DFT results

At the r2SCAN+rVV10 level, GaAl4P5 (space group R3m) shows a crystal density of 2.71 g/cm3, a decomposition energy (negative if stable) of 5 meV per atom and a cohesive energy Ec of 4.25 eV atom⁻¹.
According to r2SCAN+rVV10, CsNaY3O2F9 (space group P-6m2, no. 187) has a crystal density of 4.12 g/cm3, a decomposition energy (negative if stable) of 60 meV per atom and a cohesive energy Ec of 5.56 eV atom⁻¹.
At the r2SCAN meta-GGA level, Sn3GaInMg3Sb8 (space group P-4, no. 81) shows a crystal density of 4.84 g/cm3, a decomposition energy (negative if stable) of 18 meV per atom and a cohesive energy Ec of 2.74 eV atom⁻¹.
At the r2SCAN+rVV10 level, TlDySe2 (space group R-3m) shows a crystal density of 7.68 g/cm3 and a decomposition energy (negative if stable) of -54 meV per atom. As measured, it has a density of 7.44 g/cm³ (α-NaFeO2 type, X-ray).
At the r2SCAN+rVV10 level, CuC2N3 (space group Cmcm, no. 63) shows a crystal density of 2.83 g/cm3, a decomposition energy (negative if stable) of 346 meV per atom and a cohesive energy Ec of 5.33 eV atom⁻¹.
At the r2SCAN meta-GGA level, NiMg4Ge (space group P4/nbm, no. 125) shows a crystal density of 3.35 g/cm3, a decomposition energy (negative if stable) of 33 meV per atom, a cohesive energy Ec of 2.77 eV atom⁻¹ and a DOS at the Fermi level of 0.25 per eV per atom.
According to r2SCAN meta-GGA, TiO2 (space group Pbcn, no. 60) has a crystal density of 4.29 g/cm3, a decomposition energy (negative if stable) of 16 meV per atom and a cohesive energy Ec of 6.77 eV atom⁻¹. In experiments on TiO2 (phase not stated), the cohesive energy is 6.62 eV per atom. In experiments on TiO2 (α), the density is 4.14 g/cm³.
According to r2SCAN meta-GGA, Al5Cu2Mn4CrSi6 (space group P4mm, no. 99) has a crystal density of 5.38 g/cm3, a decomposition energy (negative if stable) of 38 meV per atom, a cohesive energy Ec of 4.15 eV atom⁻¹ and a DOS at the Fermi level of 0.21 per eV per atom.
According to r2SCAN meta-GGA, La2SnO (space group P4/nmm) has a crystal density of 6.42 g/cm3, a decomposition energy (negative if stable) of -6 meV per atom, a cohesive energy Ec of 5.57 eV atom⁻¹ and a DOS at the Fermi level of 0.28 per eV per atom.
At the r2SCAN+U level, V2Hf2O9 (space group Cmce, no. 64) shows a crystal density of 5.35 g/cm3 and a decomposition energy (negative if stable) of 18 meV per atom.
At the r2SCAN+U level, VSi2O6 (space group C2/c, no. 15) shows a crystal density of 3.30 g/cm3 and a decomposition energy (negative if stable) of 64 meV per atom.
At the r2SCAN meta-GGA level, UCrC2 (space group Pnma) shows a crystal density of 11.12 g/cm3, a decomposition energy (negative if stable) of 15 meV per atom, a cohesive energy Ec of 6.25 eV atom⁻¹ and a DOS at the Fermi level of 0.42 per eV per atom.
According to r2SCAN meta-GGA, Sn7Ti3O20 (space group Cmmm, no. 65) has a crystal density of 6.18 g/cm3, a decomposition energy (negative if stable) of 30 meV per atom and a cohesive energy Ec of 5.37 eV atom⁻¹.
According to r2SCAN+rVV10, BaTl4S7 (space group Pmn21, no. 31) has a crystal density of 6.06 g/cm3, a decomposition energy (negative if stable) of 83 meV per atom and a cohesive energy Ec of 3.34 eV atom⁻¹.
At the r2SCAN meta-GGA level, Nb2Ta4Ca3O12 (space group Cmm2, no. 35) shows a crystal density of 7.72 g/cm3, a decomposition energy (negative if stable) of 28 meV per atom and a cohesive energy Ec of 6.96 eV atom⁻¹.
According to r2SCAN meta-GGA, Ir4Ge3Sb6Te3 (space group R-3, no. 148) has a crystal density of 9.00 g/cm3, a decomposition energy (negative if stable) of 14 meV per atom and a cohesive energy Ec of 4.27 eV atom⁻¹.
At the r2SCAN meta-GGA level, Ac2Cd3Al5 (space group P-4m2) shows a crystal density of 6.47 g/cm3, a decomposition energy (negative if stable) of -1 meV per atom, a cohesive energy Ec of 3.20 eV atom⁻¹ and a DOS at the Fermi level of 0.26 per eV per atom.
At the r2SCAN+rVV10 level, TiOS (space group I4/m) shows a crystal density of 3.53 g/cm3, a decomposition energy (negative if stable) of 69 meV per atom and a cohesive energy Ec of 5.99 eV atom⁻¹.
According to r2SCAN meta-GGA, Mg2HfZr3N6 (space group C2) has a crystal density of 7.02 g/cm3, a cohesive energy Ec of 6.36 eV atom⁻¹ and a DOS at the Fermi level of 0.22 per eV per atom.
At the r2SCAN+U level, ilmenite-type TiMnO3 shows a crystal density of 4.59 g/cm3 and a decomposition energy (negative if stable) of -32 meV per atom. In experiments on it, the density is 4.54 g/cm³ (pyrophanite).
At the r2SCAN+rVV10 level, InKTe2 (space group P3m1, no. 156) shows a crystal density of 4.40 g/cm3, a cohesive energy Ec of 2.77 eV atom⁻¹ and a DOS at the Fermi level of 0.18 per eV per atom.
According to r2SCAN meta-GGA, Y14N9S5 (space group R-3m) has a crystal density of 5.40 g/cm3, a decomposition energy (negative if stable) of 8 meV per atom, a cohesive energy Ec of 6.19 eV atom⁻¹ and a DOS at the Fermi level of 0.21 per eV per atom.
According to r2SCAN meta-GGA, GaPdNa6K2 (space group P4/nmm, no. 129) has a crystal density of 1.66 g/cm3, a decomposition energy (negative if stable) of 36 meV per atom, a cohesive energy Ec of 1.61 eV atom⁻¹ and a DOS at the Fermi level of 0.44 per eV per atom.
According to r2SCAN meta-GGA, Hf4ReOsRh2 (space group P4/mmm) has a crystal density of 15.73 g/cm3, a decomposition energy (negative if stable) of 26 meV per atom, a cohesive energy Ec of 7.30 eV atom⁻¹ and a DOS at the Fermi level of 0.53 per eV per atom.
At the r2SCAN+rVV10 level, InPtTe (space group Pbca, no. 61) shows a crystal density of 10.64 g/cm3, a decomposition energy (negative if stable) of -23 meV per atom, a cohesive energy Ec of 4.30 eV atom⁻¹ and a DOS at the Fermi level of 0.04 per eV per atom.
At the r2SCAN meta-GGA level, BaSO3 (space group R3m, no. 160) shows a crystal density of 4.28 g/cm3, a decomposition energy (negative if stable) of 182 meV per atom and a cohesive energy Ec of 4.97 eV atom⁻¹. In experiments on BaSO3 (P21/m), the density is 4.44 g/cm³.
At the r2SCAN meta-GGA level, Zn2Pt3NiH2 (space group P-3m1, no. 164) shows a crystal density of 14.39 g/cm3, a decomposition energy (negative if stable) of 165 meV per atom, a cohesive energy Ec of 3.83 eV atom⁻¹ and a DOS at the Fermi level of 0.36 per eV per atom.
According to r2SCAN meta-GGA, MgBaAsH (space group P4/nmm, no. 129) has a crystal density of 4.25 g/cm3, a decomposition energy (negative if stable) of -31 meV per atom and a cohesive energy Ec of 3.23 eV atom⁻¹.
According to r2SCAN+U, CrF2 (space group Pbcn) has a crystal density of 3.90 g/cm3 and a decomposition energy (negative if stable) of 19 meV per atom. In experiments on CrF2 (monoclinic, P21/c), the density is 3.79 g/cm³.
According to r2SCAN+rVV10, CH (space group P-3m1, no. 164) has a crystal density of 1.70 g/cm3 and a cohesive energy Ec of 5.14 eV atom⁻¹.
At the r2SCAN+rVV10 level, KTe2 (space group C2/c, no. 15) shows a crystal density of 4.28 g/cm3, a decomposition energy (negative if stable) of 38 meV per atom, a cohesive energy Ec of 2.64 eV atom⁻¹ and a DOS at the Fermi level of 0.02 per eV per atom.
According to r2SCAN meta-GGA, Al2Zn2Y3Ge4As (space group R3m, no. 160) has a crystal density of 5.35 g/cm3, a decomposition energy (negative if stable) of 0 meV per atom, a cohesive energy Ec of 4.14 eV atom⁻¹ and a DOS at the Fermi level of 0.13 per eV per atom.